First-principles data

substrate-free HfO2 film 6 cation layers thick, cut parallel to the (110) plane of the tetragonal P42/nmc crystal, indexed with a = 3.6 Å, b = 3.6 Å, c = 5.2 Å, clean slab biaxially strained by +1.5%, symmetry fixed by HSE06 on r2SCAN+rVV10 geometries (remark: not checked against measurements) → excess energy of the equally strained parent bulk over the zero-strain bulk monoclinic polymorph (P21/c) 171.7 meV per cation
freestanding Hf0.5Zr0.5O2 membrane with (111) faces and 5 cation layers, derived from the polar oIII polymorph (Pca2_1), +1.5% in-plane biaxial strain, no adsorbates, polar axis along [001], Hf and Zr on alternating planes by r2SCAN on r2SCAN+rVV10 geometries (remark: not checked against measurements) → excess energy of the equally strained parent bulk over the zero-strain bulk monoclinic polymorph (P21/c) 65.7 meV per cation, vacuum level offset ΔE_vac (positive polar face minus negative polar face) -1.29 eV
a free-standing (101) film of 5 cation layers cut from tetragonal (P42/nmc) ZrO2, indexed on a 3.6 × 3.6 × 5.2 Å cell, at +1.5% biaxial strain, bare by r2SCAN on r2SCAN+rVV10 geometries (remark: not checked against measurements) → excess energy of the equally strained parent bulk over the zero-strain bulk monoclinic polymorph (P21/c) 86.3 meV per cation